Relaxed structures from a DFT study of a free-standing 1.18 nm diameter [2-1-10] nanowire of Pt2Al3 (P-3m1); 29 atoms per repeat

They can include metastable forms, forms that only their symmetry keeps from distorting, and reference structures, such as a clean host or a free molecule. Many lattices were held, and may come from another functional.

A wire (17 Al and 12 Pt atoms), relaxed in PBEsol:
29
Lattice="4.2083 0 0 0 22.6 0 0 -11.3 19.5722" pbc="T F F"
Al 2.104 3.209 5.394
Al 0 6.751 5.383
Pt 2.104 5.589 6.217
Pt 0 9.11 6.291
Al 2.104 0.742 6.445
Pt 0 1.918 6.41
Al 2.104 8.003 6.88
Al 0 4.324 7.015
Pt 2.104 3.179 8.049
Pt 0 6.68 8.014
Pt 2.104 10.201 7.96
Al 0 9.211 8.802
Al 0 2.058 8.936
Al 2.104 5.579 8.894
Al 2.104 10.266 10.416
Al 2.104 3.183 10.481
Al 0 6.853 10.476
Pt 0 9.25 11.278
Pt 0 1.884 11.443
Pt 2.104 5.567 11.387
Al 2.104 0.763 11.919
Al 0 4.371 12.094
Al 2.104 7.925 12.278
Pt 2.104 10.175 13.009
Pt 2.104 3.197 13.182
Pt 0 6.72 13.162
Al 0 9.182 13.897
Al 0 2.373 14.049
Al 2.104 5.587 14.032

A wire (17 Al and 12 Pt atoms), relaxed in r2SCAN:
29
Lattice="4.2083 0 0 0 22.6 0 0 -11.3 19.5722" pbc="T F F"
Al 2.104 3.201 5.405
Al 0 6.751 5.397
Pt 2.104 5.587 6.203
Pt 0 9.111 6.259
Al 2.104 0.724 6.398
Pt 0 1.886 6.407
Al 2.104 8.008 6.885
Al 0 4.307 6.965
Pt 0 6.666 8.025
Pt 2.104 10.208 7.983
Pt 2.104 3.178 8.057
Al 0 9.194 8.795
Al 0 2.066 8.934
Al 2.104 5.566 8.892
Al 2.104 10.269 10.434
Al 2.104 3.19 10.487
Al 0 6.86 10.481
Pt 0 9.246 11.271
Pt 0 1.881 11.447
Pt 2.104 5.573 11.383
Al 2.104 0.772 11.897
Al 0 4.376 12.094
Al 2.104 7.938 12.313
Pt 2.104 10.188 13.034
Pt 2.104 3.192 13.207
Pt 0 6.73 13.17
Al 0 9.197 13.898
Al 2.104 5.591 14.021
Al 0 2.396 14.053
